Calculated properties

r2SCAN+U run on hexagonal MnScO3 finished: volume = 11.0 Å³ per atom